Calculations on V substituting for Nb in TiNbAlC in P-3m1 (25% V) with GGA-PBEsol yield a lattice constant a of 3.039 Å, a lattice constant c of 13.66 Å, a mean distance from the doped site to its 3 nearest neighbours of 2.034 Å and a change in volume per atom of -2.402 %.